{"formula": "interstitial In near the interface of amorphous HfO2 on amorphous In3GaZn2O8", "case": "2.3 Å into the amorphous In3GaZn2O8 from interface 1, bonded to 5 O at charge +3, bonded to 1 In + 4 O at charge +1", "xc": "TASK", "remark": "one site in one model; the glass itself may hold the carrier; includes a wider rearrangement of the stack; the same calculation in HSE06 missed its lab check", "Et − Ev (+3/+1), a-In3GaZn2O8 [eV]": 1.46}